a-In–Ga–Zn–O with cation ratio In:Ga:Zn = 4:2:3, O atom (bonded to 3 In at 2.07 to 2.16 Å), melt-quench model no. 6, without defects by r2SCAN with semicore states (remark: such values missed their lab check; a learned potential made the glass) => quadrupole coupling C_Q of ¹⁷O 4.99 MHz
Hg₂Cd (I4/mmm), r2SCAN-relaxed structure by r2SCAN with spin–orbit coupling + Boltzmann transport with a constant mean free path (remark: not checked against measurements; the lattice has imaginary phonons at 295 K in one or more functionals) => transverse orbital magnetoresistance Δρ/ρ (averaged over three axes, with field times mean free path at 100 T nm) 1.7 %, transverse orbital magnetoresistance Δρ/ρ (averaged over three axes, with field times mean free path at 1000 T nm) 40 %, longitudinal orbital magnetoresistance Δρ/ρ (averaged over three axes, with field times mean free path at 100 T nm) 1.2 %, longitudinal orbital magnetoresistance Δρ/ρ (averaged over three axes, with field times mean free path at 1000 T nm) 22 %
bare ruthenium(0001), pentakis(dimethylamido)tantalum adsorbed on a full inhibitor layer of bis(dimethylamino)dimethylsilane (bound by SiMe2(NMe2)2 → SiC6H17N2* + ½ H2; 1.9 per nm²), less one molecule per cell,, supercell area of 1.57 nm² by r2SCAN+rVV10 => shortest distance from the molecule's H to the surface's Ru 2.28 Å, height of the precursor's Ta above the undisturbed layer's top heavy atom 1.0 Å, net Bader charge of the adsorbed molecule -0.04 e
β-silicon nitride, H in an interstitial position (Hᵢ), roughly C_3h geometry, net charge 0, spin-1/2 state by PBEsol on HSE06 geometries (remark: this charge is never the stable one) => net spin on all the H atoms 0.77 electrons, net spin on all the N atoms 0.22 electrons, net spin on all the Si atoms 0.01 electrons
cubic indium oxide, K on the In site (K_In), Wyckoff 8a site, 6-fold coordinated by O, mean neighbour distance 2.18 Å by r2SCAN meta-GGA (remark: the spin is unsure; this charge state isn't settled) => local moment on the K atom (charge 0, in its PAW sphere) 0.00 μB
cubic Y2O3 (Ia-3), N on O's site, charge +3, spin 1, about C1 symmetry, nucleus: O with 4 Y at 2.28 to 2.31 Å, 2.88 Å from the atom with the most spin by HSE06 hybrid DFT (remark: this charge is never the stable one) => isotropic ¹⁷O hyperfine coupling a -2.75 MHz, axial ¹⁷O hyperfine coupling b (A∥ = a + 2b) -2.81 MHz, quadrupole coupling eQVzz/h of ¹⁷O 1.02 MHz, field-gradient asymmetry η 0.70, net spin on the atom (in its Voronoi cell) 0.029 electrons, net s spin on the atom (in its PAW sphere) 0.001 electrons
a-InGaZnO₄ (cooling rate 270 K/ps), O atom (bonded to 1 In, 1 Ga and 2 Zn; 2.49 Å from the defect) at an O vacancy holding one H (charge +1; as H on metal; the missing O was bonded to 2 In and 2 Ga; nearest metals Ga at 1.8 Å, In at 2.1 Å, Ga at 2.3 Å, In at 2.5 Å and In at 3.6 Å) by r2SCAN meta-GGA (remark: such values missed their lab check; a learned potential made the glass) => quadrupole coupling C_Q of ¹⁷O 4.54 MHz, field-gradient asymmetry η 0.89
dissociative electron attachment to gas-phase IF₃ yielding IF₂⁻ + F by r2SCAN-D4//ωB97X-D3(BJ) (remark: not checked against measurements) => thermochemical threshold energy at 0 K -0.87 eV
m-Hf₀.₅Zr₀.₅O₂ (110) slab in vacuum (P21/c, 8 cation layers), alternating Hf and Zr planes, 3 O per surface per 38 Å² cell replaced by 2 F each by r2SCAN on r2SCAN+rVV10 geometries (remark: not checked against measurements) => surface energy (mean of both faces, relative to the crystal and free HF and H2O at 0 K) -0.86 J/m2, energy relative to the bulk monoclinic (P21/c) phase and free HF and H2O at 0 K -256.3 meV per cation, energy of the crystal that it was cut from relative to the bulk monoclinic (P21/c) phase 0.3 meV per cation, energy change from the bare film (per O replaced by 2 F, taking up HF and giving off H2O, negative if favorable) -1.937 eV, magnitude of the difference between its faces' vacuum levels 0.17 eV
an adlayer of atomic Br on Al-terminated Al3Ta(110), 1.4 nm² cell by optB88-vdW//rev-vdW-DF2 (remark: not checked against measurements; the surface itself rearranges; lies above a mixture of thinner and denser layers in rev-vdW-DF2) => mean formation energy per adsorbate (7.2 per nm², against Br2(g)) -1.96 eV
amorphous In-Ga-Zn oxide (In:Ga:Zn = 2:1:2), In atom (bonded to 5 O; 3.95 Å from the defect) at an O vacancy (charge +2; the missing O was bonded to 2 In and 1 Zn; nearest metals In at 2.3 Å, In at 2.4 Å, Zn at 2.8 Å, In at 2.8 Å and In at 3.1 Å) by r2SCAN meta-GGA (remark: such values missed their lab check, which had only other elements; a learned potential made the glass) => quadrupole coupling C_Q of ¹¹⁵In -182 MHz, field-gradient asymmetry η 0.31
reaction of [CrO₂(O₂)(OH)]⁻ with H₂O₂ in water to give [CrO(O₂)₂(OH)]⁻ and H₂O, ligand, in any protonation state: peroxide by LC-ωPBE-D3(BJ)/SMD//B3LYP-D4 with no outer waters (remark: not checked against measurements, and ωB97M-V/SMD's mean absolute error on binding constants is 8.1 log units) => log10 of the equilibrium constant at 25 °C 3.0
gas-phase reaction HfCl3(O2CH) → HfHCl3 + CO2 by transition-state theory on ωB97M-V//PBE0-D3(BJ) (remark: not checked against measurements) => log10 of the high-pressure rate constant in s⁻¹ (200 °C) -6.7, log10 of the high-pressure rate constant in s⁻¹ (300 °C) -3.2, log10 of the high-pressure rate constant in s⁻¹ (400 °C) -0.7
N on O's site in amorphous Ga-Zn oxide (Ga:Zn = 1:5), at an O site originally bonded to Zn at 1.88 Å, Zn at 1.90 Å, Ga at 1.98 Å by HISS (remark: a learned potential made the glass; not checked against measurements, and a related check on crystals missed; a single hole may be bound too weakly; one site in one model; includes a lasting rearrangement of the glass) => transition level below conduction band (+1/0) 0.91 eV, transition level below conduction band (0/-1) 0.88 eV, transition level above valence band (+1/0) 2.55 eV, transition level above valence band (0/-1) 2.58 eV
the gas-phase reaction YCp2Et → YCp2 + Et by a collision-limit estimate on CCSD(T)//PBE0-D3(BJ) (remark: not checked against measurements; the program warned about an electronic state) => log10 of an upper bound on the high-pressure rate constant in s⁻¹ (200 °C) -11.3, log10 of an upper bound on the high-pressure rate constant in s⁻¹ (300 °C) -6.0, log10 of an upper bound on the high-pressure rate constant in s⁻¹ (400 °C) -2.2
saddle point for the gas-phase SiH₂I₂ + AlCl₃ → SiHClI₂ + AlHCl₂ ligand-exchange reaction, singlet PES by ωB97X-D3(BJ) => magnitude of the imaginary frequency 122 cm-1, Si-Al distance (additional bond between the two reactants) 2.94 Å, Si-Al Mayer bond order (additional bond between the two reactants) 0.13, total Hirshfeld charge on the first reactant's atoms 0.01 e
Al₀.₆₇Sc₀.₃₃N with 4.17% cation-site Y doping in the layered-hexagonal (h-BN-type) phase, layers held planar, unstressed, disorder represented by a single Al₃₀Sc₁₆Y₂N₄₈ quasirandom cell by HSE06 on r2SCAN+rVV10 geometries (remark: this method missed its lab check) => calculated band gap (counting any defect levels) 2.52 eV
InP(001)-(2×2), H-covered, neutral Bi atom on P's site, 1 H/dimer, cell area 1.39 nm² by r2SCAN+rVV10 (remark: this method missed its lab check) => segregation energy from the ninth atomic layer to the top atomic layer (a covered site) (negative if favourable) -0.05 eV, segregation energy from the ninth atomic layer to the top atomic layer (a threefold site next to one anion) (negative if favourable) -1.17 eV, segregation energy from the ninth atomic layer to the third atomic layer (negative if favourable) -0.63 eV, segregation energy from the ninth atomic layer to the fifth atomic layer (negative if favourable) -0.06 eV, segregation energy from the ninth atomic layer to the seventh atomic layer (negative if favourable) -0.13 eV
Nb-for-S substitution in a freestanding 2H-phase MoS₂ monolayer by r2SCAN+rVV10 (remark: a lower bound, as the guest's own compounds aren't counted; not checked against measurements) => formation energy when neutral (Mo-rich, with Nb from bcc Nb) 2.78 eV, formation energy when neutral (S-rich, with Nb from bcc Nb) 4.17 eV
clean (110) surface of tungsten, C atom (in C4H4; bonded to H and 2 C, and to 2 W of the surface) of reacted thiophene (split into C4H4 (on W) and S (on W)), surface coverage 0.88 nm⁻² by r2SCAN on r2SCAN+rVV10 geometries (remark: other products may be lower) => Bader charge of C (ground state) -0.22 e, Bader charge of C (with the core hole, counting its charge) -1.20 e, adsorbate's gain of Bader electrons with the core hole (which overstates the charge transfer) 0.83
amorphous HfO₂ surface with an OH density of 6.7 nm⁻², (cyclopentadienyl)tris(dimethylamido)hafnium adsorbed on a full inhibitor layer of HCOOH (bound by HCOOH + OH* → CHO2* + H2O; 6.7 per nm²), less one molecule per cell,, A = 1.19 nm², P = 10 Pa by transition-state theory on optB88-vdW//r2SCAN+rVV10 (remark: not checked against measurements; one patch of a glass that a learned potential made; with estimated vibrations) => log10 of the equilibrium fractional coverage by the intact molecule, ignoring reactions (250 °C) -4.1
gas-phase reaction Y(iPr)Cl2 → YCl2 + iPr by a collision-limit estimate on CCSD(T)//PBE0-D3(BJ) (remark: not checked against measurements) => log10 of an upper bound on the high-pressure rate constant in s⁻¹ (200 °C) -9.2, log10 of an upper bound on the high-pressure rate constant in s⁻¹ (300 °C) -4.2, log10 of an upper bound on the high-pressure rate constant in s⁻¹ (400 °C) -0.7
bare platinum(111), reaction C2H5O* → C2H4O + H* at a full inhibitor layer of ethanol (bound by EtOH → C2H5O* + ½ H2; 4.2 per nm²), supercell area of 1.67 nm² by transition-state theory on rev-vdW-DF2//r2SCAN+rVV10 (remark: r2SCAN+rVV10 missed its lab check on layers' densities and losses; other bonds change too; the loss may only thin the layer) => log10 of the net rate per site in s⁻¹, ignoring competing reactions (150 °C) 3.1, log10 of the net rate per site in s⁻¹, ignoring competing reactions (250 °C) 5.9, log10 of the net rate per site in s⁻¹, ignoring competing reactions (350 °C) 7.3, log10 of the net rate per site in s⁻¹, ignoring competing reactions (450 °C) 8.3
the reaction CH2C(C)OH* → CHC(C)OH* + H* on Cu(111) by harmonic transition-state theory on optB88-vdW//rev-vdW-DF2 (remark: the same calculation in rev-vdW-DF2 missed its lab check on barriers) => log10 of the forward rate constant in s⁻¹ (200 °C) -2.4, log10 of the forward rate constant in s⁻¹ (300 °C) 0.2, log10 of the forward rate constant in s⁻¹ (400 °C) 2.0, log10 of the backward rate constant in s⁻¹ (300 °C, per site at unit coverages) 7.4
a-GaZnO (Ga:Zn = 1:2), O atom (bonded to 1 Ga and 3 Zn; 3.47 Å from the defect) at interstitial H (charge -1; as a hydroxyl; nearest metals Ga at 2.3 Å, Ga at 2.5 Å, Ga at 2.6 Å, Zn at 3.1 Å and Zn at 3.1 Å) by HSE06 on r2SCAN geometries (remark: such values missed their lab check; a learned potential made the glass; metals trap two of the electrons, and in HSE06 such forms are almost never as stable as charge +1) => quadrupole coupling C_Q of ¹⁷O 1.47 MHz
formation of the CH₂F⁺/CF₂⁻ ion pair in electron collisions with free CH₂FCF₂ molecules, parent molecule: 1,1,2-trifluoroethyl radical by PBE0-D3(BJ)//ωB97X-D3(BJ) (remark: not checked against measurements) => thermochemical threshold energy at 0 K 11.46 eV
dissociation of adsorbed SiH₃Cl into adsorbed SiH₂Cl and H on the Co/Si-terminated CoSi(100) surface by harmonic transition-state theory on r2SCAN+rVV10//rev-vdW-DF2 (remark: the same calculation in rev-vdW-DF2 missed its lab check on barriers; it probably has a faster way to split; the slab's lower magnetic state isn't used) => log10 of the forward rate constant in s⁻¹ (200 °C) 9.9, log10 of the forward rate constant in s⁻¹ (300 °C) 10.5, log10 of the forward rate constant in s⁻¹ (400 °C) 11.0, log10 of the backward rate constant in s⁻¹ (300 °C, per site at unit coverages) 8.2, log10 of the reaction probability per collision from the gas (300 °C) 0.0
thermal ALD of RuSi on Ru/Si-terminated CsCl-type RuSi(110) from Ru(acac)2(CO)2, then SiH4, doses: 10 Pa for 2 s then 100 Pa for 10 s, with 5 s purges, acac: acetylacetonate by a mean-field microkinetic model on rev-vdW-DF2 (worse than guessing on published processes) (remark: this model missed its lab check; the model has no sink for the precursor's carbon, so any that stays limits growth; saturation is unsure, as dense layers rebuild the surface; no growth of RuSi, with solid SiC favoured; that may be false, as this functional puts deposition too far uphill; not yet steady) => net Ru growth per cycle (400 °C) 0.00 atoms/nm², net Si growth per cycle (400 °C) 0.0060 atoms/nm²
an adlayer of Me-amd on Co(0001), 1.33 nm² cell, Me-amd: N,N'-dimethylacetamidinate by r2SCAN+rVV10//rev-vdW-DF2 (remark: not checked against measurements) => mean formation energy per adsorbate (0.8 per nm², against CH4(g), NH3(g) and H2(g)) 3.46 eV, mean formation energy per adsorbate (1.5 per nm², against CH4(g), NH3(g) and H2(g)) 3.55 eV
aqueous [TiF5(H2O)]⁻, octahedral, singlet by ωB97M-V/SMD//B3LYP-D4 with no outer waters => lowest Wiberg bond order from Ti to F 0.67, highest Wiberg bond order from Ti to F 0.78, Wiberg bond order from Ti to water 0.25
bulk MgF₂ crystal (P42/mnm), etch reaction MgF2(s) + CO(g) → MgF2(CO)(g) by r2SCAN+rVV10 => overall reaction energy per atom removed 3.89 eV
amorphous SiO₂ surface with an OH density of 4.1 nm⁻², reaction O-H* + Mo(NtBu)2(NMe2)2 → O-Mo(NtBu)2(NMe2)* + HNMe2 (Mo(NtBu)2(NMe2)2 = bis(tert-butylimido)bis(dimethylamido)molybdenum) at a full inhibitor layer of bis(dimethylamino)dimethylsilane (bound by SiMe2(NMe2)2 + H* → SiC4H12N* + C2H7N; 2.1 per nm²), A = 1.45 nm², P = 10 Pa by transition-state theory on rev-vdW-DF2//r2SCAN+rVV10 (remark: not checked against measurements; from a constrained structure, not a true saddle; one patch of a glass that a learned potential made; the slab has a lower form; with estimated vibrations) => Arrhenius activation energy of the reaction from the adsorbed state (250 °C) 1.03 eV, log10 of the rate constant of the reaction from the adsorbed state in s⁻¹ (250 °C) -2.1, log10 of the reverse rate constant in s⁻¹ (250 °C) 9.0, log10 of the reaction probability per collision (250 °C) -15.9